DFT results

TM gives γ-tellurium(IV) oxide (+4.5% shear strain between [010] and [100]) a hole effective mass (harmonic mean over directions) of 3.537 m_0.